First-principles data

## gaseous InMe3(SMe2)⁺, doublet, cation of: (dimethyl sulfide)trimethylindium
ωB97X-D3(BJ) results
largest C–In–S bond angle: 102 deg